Computed values

HF adsorbed on Ru(0001) with an F precoverage of 9.8 nm⁻², periodic surface cell of 1.02 square nanometres by optB88-vdW//rev-vdW-DF2 (remark: the same calculation in rev-vdW-DF2 missed its lab check on clean surfaces; an adsorbed state may be short-lived; it binds differently on the clean surface) => shift in adsorption energy vs. the clean surface (positive if weaker) -0.53 eV
O adatom on Mo(110) precovered with 4.6 O atoms per nm², periodic surface cell of 1.75 square nanometres by RPBE//rev-vdW-DF2 (remark: the same calculation in rev-vdW-DF2 missed its lab check on clean surfaces; the clean surface's cell may differ in width) => shift in adsorption energy vs. the clean surface (positive if weaker) 0.21 eV
HCl adsorbed on Rh(111) with an Cl precoverage of 7.0 nm⁻², periodic surface cell of 1.01 square nanometres by optB88-vdW//rev-vdW-DF2 (remark: the same calculation in rev-vdW-DF2 missed its lab check on clean surfaces; it binds differently on the clean surface) => shift in adsorption energy vs. the clean surface (positive if weaker) 0.06 eV